Formula & Space group & Case & Functional & Onset of strong absorption (10 per μm) [eV] & Reflectance at 589 nm [%] & Refractive index at 589 nm & Extinction coefficient at 589 nm & Refractive index at 193 nm & Extinction coefficient at 193 nm \\
\hline
Y$_5$Ga$_3$N$_8$ & C222 & lattice fixed to that of Sc$_5$Ga$_3$N$_8$ & HSE06 & 3.022 & 25.07 & 2.999 & 0.127 & 2.607 & 1.241 \\
Mg3BN3 & P4/mmm & -2% biaxial strain in the (001) plane & HSE06 & 4.646 & 12.79 & 2.110 & 0.077 & 2.254 & 0.501 \\
Na2AlH5 & P4/mmm & +3.6% biaxial strain in the (110) plane & DD-PBE0 & 7.072 & 5.576 & 1.618 & 0.000 & 2.028 & 0.027 \\
SrAsH & R3m & -1.5% biaxial strain in the (0001) plane & B1WC & 2.611 & 22.57 & 2.810 & 0.000 & 2.372 & 1.414 \\